{"compound": "a-InGaZnO4", "system": "O atom (bonded to 3 In, 1 Ga and 1 Zn; 3.89 Å from the defect) at interstitial H (charge +1; as a hydroxyl; nearest metals Zn at 2.2 Å, Ga at 2.4 Å, In at 2.7 Å, Ga at 2.8 Å and In at 2.9 Å)", "method": "r²SCAN", "remark": "such values missed their lab check; a learned potential made the glass", "¹⁷O C_Q [MHz]": 0.88, "asymmetry parameter of the nuclear quadrupole interaction": 0.30}
{"compound": "amorphous In-Ga-Zn oxide (In:Ga:Zn = 2:1:1)", "system": "O atom (bonded to 3 In and 1 Zn at 1.93 to 2.51 Å), defect-free, quenched sample 1", "method": "LAK on r²SCAN geometries", "remark": "such values missed their lab check; a learned potential made the glass", "¹⁷O C_Q [MHz]": -3.33}
{"compound": "amorphous multicomponent oxide with In, Ga and Zn cations in a mole ratio of 1:1:2", "system": "O atom (bonded to 2 In and 2 Zn at 1.84 to 2.12 Å), quenched structure 2, no defects", "method": "r²SCAN with semicore states", "remark": "such values missed their lab check; a learned potential made the glass", "¹⁷O C_Q [MHz]": 2.16}